Q: What does r2SCAN+SOC give for TiTaFeCo [F-43m] (-3% biaxial strain in the (001) plane, other dimensions held)?
A: The electronic DOS in a window of about ±0.2 eV centered on the Fermi energy is 0.618 states/eV per atom, the highest spin magnetic moment among all atomic sites is 1.255 μ_B and the maximum absolute m_orb over all atomic sites is 0.051 μ_B.